Calculated properties

compound	symmetry	system	functional	result
SrSnO3	Imma	+1.2% uniaxial strain along [010]	DFT (r2SCAN)	electron effective mass 0.33 m_e
tetragonal AgBa2SbO6	I4/m, no. 87	uniaxial strain ε = +1.2% along [001]	SevenNet-0+D3(BJ) (machine-learned potential)	volume 14.9 Å³/atom
hexagonal SnV	P6/mmm, no. 191	(10-10) in-plane biaxial strain of +2%, no out-of-plane cell relaxation	DFT (r2SCAN)	density of states within about 0.2 eV of the Fermi level 0.788 states/eV per atom; energy relative to the unstrained cell 12.96 meV/atom; mean in-plane stress, positive in tension 5.135 GPa
tetragonal AlInTe2	I-42d, no. 122	-	TASK	hole mass (harmonic mean over directions) 0.522 m_e
trigonal Zn7CdO8	P3m1, no. 156	(11-20) biaxial strain, ε = -1%	DFT (r2SCAN)	energy relative to the unstrained cell 1.337 meV/atom; mean in-plane stress, positive in tension -1.758 GPa
monoclinic RuAg3F7	Cm, no. 8	-	PBEsol+DMFT	largest lasting moment of a d shell in the paramagnet 0.930 μB; largest instantaneous moment of a d shell 1.296 μB; mass enhancement of the quasiparticles 1.090
hexagonal CoMn5	P-62m, no. 189	-	DFT-PBEsol	formation energy -0.05 eV/atom
monoclinic Os2Y2CGe2	C2/m, no. 12	-	MACE-MPA-0 (machine-learned potential)	shear modulus (Hill average) 55.32 GPa; Young's modulus (Hill average) 142.9 GPa; Poisson's ratio (Hill average) 0.291; longitudinal speed of sound in a polycrystal 4.427 km/s; transverse speed of sound in a polycrystal 2.401 km/s; elastic Debye temperature 306.1 K